DFT results

hybrid DFT (HSE06) run on LiGaSeS [No. 24] finished: ΔE_f = -1.09 eV/atom
BEEF-vdW run on vanadium tin sulfide (VSnS4) [No. 31] (remark: doubtful: it includes the strain energy of another functional's geometry) finished: ΔE_f = -0.56 eV/atom
hybrid DFT (HSE06) run on Ge3Sn5 [No. 42] (remark: doubtful: it includes the strain energy of another functional's geometry) finished: ΔE_f = 0.05 eV/atom
optB88-vdW run on Sc3As2Se [No. 71] (remark: doubtful: it includes the strain energy of another functional's geometry) finished: ΔE_f = -1.63 eV/atom
DFT (r2SCAN) run on Sc8Te3Se9 [No. 5] finished: ΔE_f = -1.83 eV/atom
optB88-vdW run on majindeite (Mg2Mo3O8) (remark: doubtful: it includes the strain energy of another functional's geometry) finished: ΔE_f = -2.50 eV/atom
DFT (PBEsol) run on BaRhTeO6 [No. 149] finished: ΔE_f = -1.52 eV/atom
hybrid DFT (HSE06) run on NaIBr2 [P63/mmc] finished: ΔE_f = -0.95 eV/atom
DFT (r2SCAN) run on HfMo3S4Te2Se2 [No. 8] finished: ΔE_f = -0.84 eV/atom
DFT (r2SCAN) run on Au2BrI [No. 101] (remark: doubtful: it includes the strain energy of another functional's geometry) finished: ΔE_f = -0.23 eV/atom
AM05 run on Hf-Ta-Fe-Ga compound HfTaFe2Ga10 [No. 139] (remark: doubtful: it includes the strain energy of another functional's geometry) finished: ΔE_f = -0.28 eV/atom
DFT (PBEsol) run on Ge2SeO3 [No. 4] finished: ΔE_f = -1.27 eV/atom
DFT (r2SCAN) run on Hf2ZrTiN4 [R-3m] finished: ΔE_f = -1.90 eV/atom
DFT (PBEsol) run on gallium niobium oxide (GaNbO4) [No. 12] finished: ΔE_f = -2.45 eV/atom
MACE-MPA-0 (machine-learned potential) run on ZrCoNi5Si6 [Cmm2] finished: ΔE_f = -0.58 eV/atom
PBEsol+D3(BJ) run on Au-In-Sn compound AuInSn [No. 216] (remark: doubtful: it includes the strain energy of another functional's geometry) finished: ΔE_f = -0.19 eV/atom
r²SCAN+D3(BJ) run on zirconium tin telluride (ZrSn3Te8) [No. 10] (remark: doubtful: it includes the strain energy of another functional's geometry) finished: ΔE_f = -0.33 eV/atom
r²SCAN+SOC run on Pd-Ag-Al compound Pd2Ag2Al [No. 139] finished: ΔE_f = -0.50 eV/atom
DFT (r2SCAN) run on Sb2Ge2O7 [No. 12] finished: ΔE_f = -1.56 eV/atom
mBEEF run on Ti-Mo-Ni compound Ti4MoNi [No. 123] (remark: doubtful: it includes the strain energy of another functional's geometry) finished: ΔE_f = -0.14 eV/atom
DFT (r2SCAN) run on Mg3S2Te [No. 8] finished: ΔE_f = -1.40 eV/atom
rVV10 run on PtSe2Br2 [No. 12], ultrathin sheet, 1 layer finished: ΔE_f = -0.38 eV/atom
DFT (PBEsol) run on scandium titanium tin nitride (ScTiSnN) [No. 186] finished: ΔE_f = -1.32 eV/atom
PET-OMat-S (machine-learned potential) run on Co-Ni-Zn compound CoNiZn2 [No. 225] finished: ΔE_f = -0.12 eV/atom
DFT (PBEsol) run on W2S5O [No. 139] finished: ΔE_f = -0.35 eV/atom
DFT-LDA run on Sn3Ge2 [Imma] finished: ΔE_f = 0.07 eV/atom
r²SCAN+SOC run on Nb-W compound NbW3 [No. 225] finished: ΔE_f = -0.05 eV/atom
MS-PBEl run on praseodymium manganese germanide (PrMn2Ge2) [No. 139] (remark: doubtful: it includes the strain energy of another functional's geometry) finished: ΔE_f = -0.52 eV/atom
MACE-MPA-0 (machine-learned potential) run on CoPd [R-3m] finished: ΔE_f = 0.05 eV/atom
vdW-DF-cx run on magnesium zinc selenide (MgZnSe2) [No. 31] finished: ΔE_f = -0.95 eV/atom
DFT (r2SCAN) run on zirconium scandium silicide (Zr5Sc3Si) [No. 42] finished: ΔE_f = -0.13 eV/atom
hybrid DFT (HSE06) run on beryllium cadmium tin arsenide (BeCdSn2As4) [No. 82] finished: ΔE_f = -0.21 eV/atom